Computed values

SevenNet-0 (machine-learned potential) predicts that NbTiCo4 (space group F-43m) has a B0 of 196 GPa. LDA predicts that wurtzite AlSb has a calculated Eg^dir of 0.974 eV. When AlSb (F-43m) is measured, the smallest direct gap is 2.22 eV (single crystal, 300 K, p-type, electroreflectance). PBE predicts that trigonal TiSiC2 (space group P3m1) (on the lattice of HfSiC2) (remark: doubtful) has a static relative permittivity of 22.9. PBE predicts that YbReMnSb2 (space group P3m1) has a cell volume per atom of 23.1 Å³ per atom. PBE predicts that cubic Tl6NbAsSe8 (space group P-43m) (-3% biaxial strain in the (001) plane) has a directionally averaged hole effective mass (harmonic mean) of 0.828 m_e, a strain energy of 7.529 meV per atom and a mean in-plane stress (negative in compression) of -1.251 GPa. rev-vdW-DF2 predicts that rhombohedral Al5P2As3 (space group R3m) has an elastic stiffness c13 of 35.85 GPa, an elastic stiffness c33 of 148.5 GPa and an elastic stiffness c44 of 38.16 GPa. PBEsol predicts that monoclinic WSe3 (space group P21/c) has a volumetric mass density of 7.750 g/cm³, an average nearest-neighbor distance ⟨dNN⟩ of 2.399 Å, a lattice parameter along the a axis of 6.270 Å, a lattice parameter b of 6.191 Å, a lattice constant c of 9.342 Å and a β (conventional cell) of 96.10 degrees. PBEsol predicts that cubic Y3GaN4 (space group P-43m) has a calculated Eg^dir of 0.392 eV.